Calculated properties

Within GGA-PBEsol, Sn₃Al₃InMg₁₇ (#5) is found to have a density of states within about 0.4 eV of the Fermi level of 0.426 states/eV per atom.